{"compound": "Si: the Si(001) surface with 3 Ge and 2 H added, and 1 Si removed, structure fd6be2", "method": "PBEsol", "energy from the start [eV]": 0.03}